Simulation summary

At the DFT-r2SCAN level, a (110)-oriented surface of Cu2Al2TeSe3 [No. 5] (terminated by Se over Al, from the bulk band edges) shows an ionization energy of 5.20 eV.
According to DFT-r2SCAN, the (110) surface of Sr2CoAuN [P4/mmm] (ending in half a plane of Sr over CoAuN) has a moment within spheres of topmost atoms (Co) of 1.41 μB.
According to DD-RSH-CAM, P_Si in olivine-type Mg2SiS4 [No. 62] has a transition level above valence band (+1/-1) of 3.08 eV, a transition level below conduction band (+1/-1) of 1.71 eV, a transition level above valence band (-1/-3) of 4.18 eV and a transition level below conduction band (-1/-3) of 0.61 eV.
At the r²SCAN with HSE06 band edges level, Au_i in hexagonal La2O3 (at the chemical potential limit most favorable to the defect) (remark: further charges may be stable) shows a formation energy with Fermi level in mid gap of 4.65 eV.
At the r²SCAN+rVV10 level, CuB2C8N8 [C2/m] shows an exfoliation energy of 25.7 meV/Å², an exfoliation energy of 64 meV/atom, a layer ionisation energy of 8.96 eV and a layer electron affinity of 7.37 eV.
At the DFT-HSE06 level, a random alloy of Ca0.25Sr0.75SnO3 [Pnma] shows a computed band gap with spin-orbit coupling of 3.67 eV, a computed least direct gap of 3.74 eV and a computed gap bowing of 0.15 eV.
At the r²SCAN+rVV10 level, Y3SeBr4Cl3 [No. 156] shows a layer thickness between outermost nuclei of 3.27 Å, a layer strain when freed of 0.3 %, a layer spacing in the crystal of 6.18 Å and a shortest contact between layers of 3.80 Å.
According to r²SCAN+rVV10, a (110)-oriented surface of AgZn2AlTe4 [No. 121] (terminated by Te over 2 Zn, from the bulk band edges) has an ionization energy of 5.44 eV.